Simulation summary

PBE0-D3(BJ) gives gaseous Pb(NEtMe)4 a smallest Pb-N interatomic distance, central atom to ligand of 2.127 Å, a longest Pb-N bond length, centre to ligand of 2.171 Å, an intrinsic atomic orbital charge on the central Pb of 1.25 e and an atoms-in-molecules (AIM) charge of the central Pb atom of 1.70 e.